W₂Ni₅Fe (I4/mmm) by GGA-PBEsol (remark: doubtful: the cell and its end members may not have kept one structure) => energy of mixing ΔE_mix (reference states: Fe₃W and Ni₃W, both in space group Pm-3m) -65.81 meV atom⁻¹
WNi₂Fe (P4/mmm) by TM (remark: doubtful: it includes the strain energy of another functional's geometry) => energy of mixing ΔE_mix (reference states: Fe₃W and Ni₃W, both in space group Pm-3m) -99.45 meV atom⁻¹